Simulation summary

Mo3Cr (space group Pm-3n), Co substituting for Cr, 1 in 8 by DFT (LDA) → electronic density of states near the Fermi level (within about 0.4 eV) 0.824 states/eV per atom